Calculated properties

PBEsol predicts that the neutral N vacancy in Ta4Ga2N (Pbam) (28-atom cell, from the pure elements) has an E_f of 3.94 eV.
PET-OMat-S (machine-learned potential) predicts that ordered In0.25Al0.75Sb0.75As0.25 (P1) has a formation energy from the elements of -0.18 eV/atom.
r²SCAN+rVV10 predicts that the neutral Mn vacancy in VMoMnFeAl (R3m) (35-atom cell) has an electronic DOS in a window of about ±0.4 eV centered on the Fermi energy of 0.616 states/eV per atom.
TM gives the (110) surface of Ga2Si2O7 (C2/m) (14.5 Å film) (remark: doubtful: it includes the strain energy of another functional's geometry) a surface energy γ of 0.78 J m-2.
HSE06 predicts that a CsCaInBr6(11-20) slab (P312) (3.6 Å film) has a calculated E_g^dir of 4.026 eV.
HSE06 predicts that CrTi2MoN4 (P3m1) has a calculated E_g of 0.00 eV.
LDA predicts that a neutral Pb vacancy in Sr4PbO5 (I4) (40-atom cell, from the pure elements) (remark: doubtful: it includes the strain energy of another functional's geometry) has an E_f of 2.22 eV.
HISS predicts that ordered InAs0.25Sb0.75 (P-1) has an electronic DOS in a window of about ±0.4 eV centered on the Fermi energy of 0.448 states/eV per atom.
r2SCAN predicts that BeZnS2 (I-42d) has a formation energy from the elements of -1.09 eV/atom.
r²SCAN+rVV10+SOC gives HfSn3S5Se3 (Pm) (remark: doubtful) a direction-averaged hole mass m_h (harmonic mean) of 0.467 mₑ.
r2SCAN predicts that the (010) surface of Mg2CdZnO4 (Cm) (8.3 Å film) has a calculated E_g of 2.07 eV.
PBEsol+DMFT gives a Se-for-Te substitution (site 3 of 4) in Mo3VTe8 (P-6m2) (1 in 24) a long-time d-shell moment in the paramagnet (maximum over sites) of 0.772 μ_B and a maximum instantaneous local moment of a d shell of 2.006 μ_B.